Calculated properties

We ran DFT-PBEsol on MnFeCo$_2$Ni$_4$ in Pmm2 (remark: doubtful: it includes the strain energy of another functional's geometry) and found that its ΔH$_f$ is -0.02 eV/atom.

When KGaSe$_2$ in I$\bar{4}$2d (under biaxial strain of +2.4% in the (001) plane, other dimensions fixed) is calculated with RPBE, the strain energy is 8.575 meV atom⁻¹ and the average of the two in-plane principal stresses (tension taken as positive) is 1.405 GPa.

We ran WC on K2TaNbO6 in P4/mmm and found that its ΔH$_f$ is -2.67 eV/atom.

We ran DFT-PBEsol on an isolated sheet of ZrPtS$_4$ (uniaxial ΔL/L$_0$ = +2% along the in-plane direction orthogonal to a shortest lattice vector) and found that its E$_{vac}$ − E$_{VBM}$ is 6.04 eV.

When RhRuZn$_2$ in Fm$\bar{3}$m is calculated with DFT-PBE, the net magnetic moment μ is 0.23 μ_B/atom.

When Ba$_2$ZrTiO$_6$ in Fm$\bar{3}$m (under an applied pressure of 2.5 GPa) is calculated with rigid-ion Morse (force field), the cell volume per atom is 13.5 Å^3/atom.

We ran PET-OMAD-S (machine-learned potential) on SnPN$_3$ in Amm2 and found that its ΔH$_f$ is -0.12 eV/atom.

We ran r²SCAN+rVV10 on NiBr2 in R-3m and found that its net magnetic moment μ is 0.67 μ_B/atom.